Crystal	System	Functional	Remark	¹⁷O quadrupolar coupling constant C_Q [MHz]
a-InGaZnO4 (cooling rate 270 K/ps)	O atom (bonded to 1 Ga and 2 Zn; 3.97 Å from the defect) at an O vacancy (charge 0; the missing O was bonded to 1 In, 1 Ga and 2 Zn; nearest metals Zn at 1.8 Å, Ga at 1.9 Å, In at 2.0 Å, Zn at 2.5 Å and Zn at 3.7 Å)	HSE06 on r2SCAN geometries	such values missed their lab check; a learned potential made the glass	5.03